crystal & case & theory & remark & result \\
\hline
clean (10$\bar{1}$0) surface of β-Si$_{3}$N$_{4}$ & surface Si atom (bonded to 3 N, and to N of the adsorbate; 0.4 Å above the adsorbate-free surface's top heavy atom; Si-N 1.69 to 1.82 Å, Si-adsorbate N 1.72 Å) beside reacted Hf(NMe2)4 (split into C6H17HfN3 (on N and Si), H (on N) and C2H6N (on Si)), adsorbate coverage of 0.76 per nm² & r²SCAN ΔSCF on r²SCAN+rVV10 geometries & its lab check passed, but had no case like this; other products may be lower & BE(Si 2p3/2) relative to E$_{vac}$ of the surface prior to adsorption (single-line experimental calibration) 107.93 eV; XPS chemical shift of Si 2p3/2 from the substrate component 0.54 eV; Si 2p3/2 BE shift from the substrate line (initial-state part only) 0.51 eV; final-state (screening) contribution to the Si 2p3/2 binding energy shift from the substrate line 0.03 eV \\
(2×2) adatom and rest-atom reconstruction of bare Si(111) & surface Si atom (bonded to 3 Si, and to Zr of the adsorbate; 0.3 Å above the adsorbate-free surface's top heavy atom) beside reacted ZrCl4 (split into Cl3Zr (on Si) and Cl (on Si)), adsorbate coverage of 0.65 per nm² & HSE06 ΔSCF on r²SCAN+rVV10 geometries & its lab check passed, but had no case like this; the real surface's full reconstruction is left out; other products may be lower & BE(Si 2p3/2) relative to E$_{vac}$ of the surface prior to adsorption (single-line experimental calibration) 104.57 eV; XPS chemical shift of Si 2p3/2 from the substrate component 0.47 eV \\
clean (010) face of orthorhombic NiSi (Pnma, shortest axis b) & surface Si atom (bonded to 4 Ni and Si, and to N of the adsorbate; 0.1 Å above the adsorbate-free surface's top heavy atom) beside intact adsorbed SiH2(NEt2)2, adsorbate coverage of 0.44 per nm² & PBEsol ΔSCF on r²SCAN+rVV10 geometries & its lab check passed, but had no case like this; the thin slab distorts; the surface is metastable, as it has a lower form & Si 2p3/2 BE (vs. E$_{F}$, one-point calibration to experiment) 100.28 eV; XPS chemical shift of Si 2p3/2 from the substrate component 0.52 eV \\
structurally distorted (100)-oriented cubic TaN with a bare surface & Si atom (in ClSi; bonded to Cl, and to 2 N of the surface) of reacted SiCl2 (split into ClSi (on N and Ta) and Cl (on Ta)), adsorbate coverage of 0.65 per nm² & r²SCAN ΔSCF on r²SCAN+rVV10 geometries & its lab check passed, but had no case like this; the thin slab distorts; the surface is metastable, as it has a lower form; includes a rearrangement of the slab; the slab is probably too thin, so it may be 0.4 eV off; other products may be lower & Si 2p3/2 BE (vs. E$_{F}$, one-point calibration to experiment) 100.51 eV \\
Si0.5Ge0.5(100)-(2×1), with one Cl on each dimer atom & surface Si atom (bonded to 2 Si and Ge, and to O of the adsorbate; 3.4 Å below the adsorbate-free surface's top heavy atom) beside adsorbed atomic O, coverage 0.82 per nm² & PBEsol ΔSCF on r²SCAN+rVV10 geometries & one random arrangement of the alloy; a bond of the surface opens & BE(Si 2p3/2) relative to E$_{vac}$ of the surface prior to adsorption (single-line experimental calibration) 106.01 eV; XPS chemical shift of Si 2p3/2 from the substrate component 0.65 eV \\
4H-SiC (11$\bar{2}$0), clean & surface Si atom (bonded to 3 C, and to O of the adsorbate; 0.1 Å above the adsorbate-free surface's top heavy atom) beside reacted H2O (split into OH (on Si) and H (on C)), adsorbate coverage of 0.93 per nm² & PBEsol ΔSCF on r²SCAN+rVV10 geometries & other products may be lower & BE(Si 2p3/2) relative to E$_{vac}$ of the surface prior to adsorption (single-line experimental calibration) 105.36 eV; XPS chemical shift of Si 2p3/2 from the substrate component -0.21 eV \\
hydroxylated (001) surface of monoclinic HfO$_{2}$ with 7.6 bridging OH groups per nm² & Si atom (bonded to 4 Cl, and to O of the surface) of intact adsorbed SiCl4, adsorbate coverage of 0.95 per nm² & HSE06 ΔSCF on r²SCAN+rVV10 geometries & its lab check passed, but had no case like this & BE(Si 2p3/2) relative to E$_{vac}$ of the surface prior to adsorption (single-line experimental calibration) 108.75 eV \\
pristine anatase TiO$_{2}$(101) & Si atom (bonded to 2 H and 2 Cl) of intact adsorbed SiH2Cl2, adsorbate coverage of 0.86 per nm² & HSE06 ΔSCF on r²SCAN+rVV10 geometries & its lab check passed, but had no case like this; at best metastable, as a reacted form is lower & BE(Si 2p3/2) relative to E$_{vac}$ of the surface prior to adsorption (single-line experimental calibration) 108.47 eV \\
SiO$_{2}$(101) (α-cristobalite, 4.9 NH$_{2}$ nm⁻²) & Si atom (in Cl5Si2; bonded to 2 Cl and Si, and to N of the surface) of the adsorbed product of the step N-H* + Si2Cl6 → N-Si(SiCl3)Cl2* + HCl (SiCl3 = trichlorosilyl), adsorbate coverage of 0.61 per nm² & PBEsol ΔSCF on r²SCAN+rVV10 geometries & its lab check passed, but had no case like this; one of several forms of this termination; the surface is metastable, as it has a lower form; the product may have lower forms & BE(Si 2p3/2) relative to E$_{vac}$ of the surface prior to adsorption (single-line experimental calibration) 106.92 eV; XPS chemical shift of Si 2p3/2 from the substrate component 0.12 eV \\
bare Al(111) & Si atom (in Cl5Si2; bonded to 2 Cl and Si, and to Al of the surface) of reacted Si2Cl6 (split into Cl5Si2 (on Al) and Cl (on Al)), coverage 0.91 per nm² & PBEsol ΔSCF on r²SCAN+rVV10 geometries & its lab check passed, but had no case like this; other products may be lower & Si 2p3/2 BE (vs. E$_{F}$, one-point calibration to experiment) 101.08 eV \\
bare Cu2O(111) & Si atom (in C8H21N2Si; bonded to H and 2 N, and to O and Cu of the surface) of reacted SiH2(NEt2)2 (split into C8H21N2Si (on Cu and O) and H (on Cu)), coverage 0.81 per nm² & PBEsol ΔSCF on r²SCAN+rVV10 geometries & its lab check passed, but had no case like this; another termination may be more stable; the surface is metastable, as it has a lower form; includes a rearrangement of the slab; other products may be lower & BE(Si 2p3/2) relative to E$_{vac}$ of the surface prior to adsorption (single-line experimental calibration) 106.72 eV \\
adsorbate-free hexagonal La$_{2}$O$_{3}$(0001) & Si atom (bonded to N and 3 C; one of 2 alike) of intact adsorbed SiMe3(NHSiMe3), adsorbate coverage of 0.83 per nm² & PBEsol ΔSCF on r²SCAN+rVV10 geometries & its lab check passed, but had no case like this; a little less sure, as it converged slowly & BE(Si 2p3/2) relative to E$_{vac}$ of the surface prior to adsorption (single-line experimental calibration) 105.38 eV \\
clean Mo(110) & Si atom (in C2H6NSi; bonded to N, and to 3 Mo of the surface) of reacted SiH3(NMe2) (split into C2H6NSi (on Mo) and 3 × H (on Mo)), adsorbate coverage of 0.89 per nm² & RPBE ΔSCF on r²SCAN+rVV10 geometries & its lab check passed, but had no case like this; other products may be lower & Si 2p3/2 BE (vs. E$_{F}$, one-point calibration to experiment) 99.16 eV \\
NH/TiN(111) (1 ML, bulk-continuation N sites) & Si atom (in C4H12NSi; bonded to 2 H and N, and to N of the surface) of the adsorbed product of the step N-H* + SiH2(NEt2)2 → N-SiH2(NEt2)* + HNEt2, adsorbate coverage of 1.08 per nm² & r²SCAN ΔSCF on r²SCAN+rVV10 geometries & its lab check passed, but had no case like this; an idealized termination; the product may have lower forms; the hole is probably overscreened in this small cell & Si 2p3/2 BE (vs. E$_{F}$, one-point calibration to experiment) 101.24 eV \\
bare (100)-oriented germanium surface with asymmetric dimers in a primitive (2×2) pattern & Si atom (bonded to 3 H and N) of intact adsorbed SiH3(NiPr2), adsorbate coverage of 0.78 per nm² & PBEsol ΔSCF on r²SCAN+rVV10 geometries & its lab check passed, but had no case like this & BE(Si 2p3/2) relative to E$_{vac}$ of the surface prior to adsorption (single-line experimental calibration) 105.87 eV \\
bare wurtzite ZnO(10-10) & Si atom (in H4Si2; bonded to 2 H and Si, and to O of the surface; one of 2 alike) of reacted Si2H6 (split into H4Si2 (on O and Zn) and 2 × H (on Zn)), coverage 0.75 per nm² & HSE06 ΔSCF on r²SCAN+rVV10 geometries & its lab check passed, but had no case like this; other products may be lower & BE(Si 2p3/2) relative to E$_{vac}$ of the surface prior to adsorption (single-line experimental calibration) 106.50 eV \\